{"formula": "Cd₃S₂Se", "sg": "P3m1", "case": "+1% uniaxial strain along [0001]", "xc": "DFT (PBEsol)", "cell volume per atom [Å^3/atom]": 26.0}
{"formula": "NbO", "sg": "Pm3̄m", "case": "+2% biaxial strain in the (001) plane, other dimensions held", "xc": "DFT (PBE)", "electronic DOS in a window of about ±0.2 eV centered on the Fermi energy [states/eV per atom]": 0.424, "ΔE vs. the undeformed cell [meV atom⁻¹]": 18.07, "average in-plane stress (tensile positive) [GPa]": 10.96}